Calculated properties

| formula | symmetry | method | formation energy from the elements [eV/atom] |
|---|---|---|---|
| cubic Ba2CaSeO6 | Fm-3m, no. 225 | DFT-PBEsol | -2.32 |